Computed values

Ti₃Bi (#223) was studied in DFT (PBEsol), where its density of states N(E) averaged over approximately E_F ± 0.4 eV equals 1.496 states/eV per atom.

Within HSEsol, Sr incorporated on the Ba sublattice in BaCaPtAl (#160) (1 in 7) is found to have a density of states N(E) averaged over approximately E_F ± 0.4 eV of 0.717 states/eV per atom.

Within r²SCAN+D3(BJ), a neutral vacancy on the Se sublattice (site 1 of 3) in Ga₂Se₃ (#12) (30-atom cell) is found to have a mean outward NN displacement Δr around the defect of -0.045 angstrom and a maximum atomic displacement in the host lattice of 0.799 angstrom.

Within SOGGA, a (110) slab of NiAs-type IrSn (10.4 Å film) is found to have a density of states N(E) averaged over approximately E_F ± 0.2 eV of 0.431 states/eV per atom.

Ge₂TiSiO₈ (#47) was studied in optB86b-vdW+U, where its calculated band gap equals 1.75 eV.

Within mBEEF, a (10-10) slab of Mg₄Rh₂Ag₃ (#164) (7.7 Å film) (remark: doubtful: it includes the strain energy of another functional's geometry) is found to have a surface energy of 1.39 J m-2.

Sr₂AuN (#166) was studied in PET-OMAD-S (machine-learned potential) (remark: without LO-TO splitting), where its ω_max(Γ) equals 377 cm^-1.

Cr₂MoAu₁₂ (#87) was studied in PBEsol+DMFT, where its maximum PM-phase persistent d-shell moment equals 4.438 μ_B and its largest unscreened (instantaneous) d-shell local moment equals 4.506 μ_B.

Within r²SCAN+D3(BJ), a sheet of IrNi₃Se₈ (#164) (2 layers) is found to have an electron work function of 5.43 eV.

HfCl2 (Cm) was studied in HSE06+D3(BJ), where its calculated band gap equals 1.35 eV.

Within r²SCAN-L, Li substituting for Pt in L12 Pt3Ag (Pm-3m) (1 in 24) is found to have a density of states N(E) averaged over approximately E_F ± 0.4 eV of 0.849 states/eV per atom.

Sc₂CoSiGe (#12) was studied in SevenNet-0 (machine-learned potential), where its θ_D from elastic constants equals 356.3 K.

Within r2SCAN meta-GGA, a neutral Si vacancy (site 4 of 7) in GeSi7C7Sn (Cm) (48-atom cell) (remark: doubtful: the result may have an error that comes from the set-up or the analysis) is found to have a mean outward NN displacement Δr around the defect of 0.226 angstrom.

Within DFT (PBEsol), a neutral vacancy on the As sublattice (site 2 of 3) in Ga₂AlAs₃ (#9) (48-atom cell, from the pure elements) (remark: doubtful) is found to have a formation enthalpy of 3.12 eV.

A neutral Sc-on-Ag antisite defect in Sc₂Pd₂Ag (#127) (30-atom cell) was studied in r2SCAN meta-GGA, where its mean outward NN displacement Δr around the defect equals 0.043 angstrom and its maximum atomic displacement in the host lattice equals 0.241 angstrom.

A (010) slab of V₁₁Cr (#65) (18.8 Å film) was studied in HSE06 hybrid DFT, where its calculated band gap equals 0.00 eV.

Within OFR2, NbSe2 (P63/mmc) is found to have a density of states N(E) averaged over approximately E_F ± 0.4 eV of 0.619 states/eV per atom.

Within DFT (PBEsol), B substituting for S in Co2AgS4 (I41/amd) (1 in 16) is found to have a density of states N(E) averaged over approximately E_F ± 0.4 eV of 0.475 states/eV per atom.

A (101) film of Hf3Zn2In (about 12 Å thick ({301} on the underlying tetragonal axes), with Ag for the outermost Zn) was studied in HSE06 hybrid DFT, where its density of states N(E) averaged over approximately E_F ± 0.2 eV equals 0.737 states/eV per atom.

Within HSE06 hybrid DFT, Sr₂SiGeH₁₂ (#166) is found to have a formation energy from the elements of -0.14 eV per atom.

A neutral Pd-on-Ag antisite defect in Zr₄PdAg (#123) (24-atom cell, from the pure elements) was studied in r²SCAN+SOC (remark: doubtful: it includes the strain energy of another functional's geometry), where its formation enthalpy equals -1.03 eV.

A neutral Pd vacancy (site 2 of 2) in Sc5Pd4Zn (P4/mmm) (40-atom cell, from the pure elements) was studied in PET-OMAD-S (machine-learned potential), where its formation enthalpy equals 2.37 eV.

A neutral vacancy on the Ta sublattice in TaV₂Fe₃ (#123) (24-atom cell) was studied in r2SCAN meta-GGA (remark: doubtful), where its mean outward NN displacement Δr around the defect equals -0.120 angstrom and its maximum atomic displacement in the host lattice equals 0.212 angstrom.

Within HSE06 hybrid DFT, a (100) slab of BeZn₂Te₃ (#44) (10.4 Å film) is found to have an average nearest-neighbor distance ⟨d_NN⟩ of 2.488 angstrom, a z_max − z_min of the slab's atomic positions of 8.857 angstrom and a shortest interatomic distance of 2.369 angstrom.